At the r2SCAN level, CoCu₄Pt(10-10) (P-3m1, No. 164) (film 13.5 angstroms in thickness) shows a workfunction of 4.7 eV.
At the HISS level, a neutral Y-on-Zn antisite in LaYRu2Zn (Imm2) (30-atom cell) shows a density of states within about 0.4 eV of the Fermi energy of 0.406 states/eV per atom.
At the HSE06 level, K₂O₆TaZr (Fm-3m, No. 225) shows a density of states within about 0.4 eV of the Fermi energy of 0.392 states/eV per atom.
At the HSE06 level, the (100) surface of CsHO (Pnma) (4.4 Å film) shows a calculated energy gap of 3.8 eV.